Simulation summary

Crystal; Space group; System; Functional; Maximum PM-phase persistent d-shell moment [Bohr magnetons]; Maximum instantaneous local moment of a d shell [Bohr magnetons]
211 MAX phase Ti2AlC; -; -; PBEsol+DMFT; 0.068; 1.553
monoclinic Zr3TiMoC5; Cm; neutral point defect v_C (site 2 of 5), 30-atom supercell; PBEsol+DMFT; 0.126; 1.738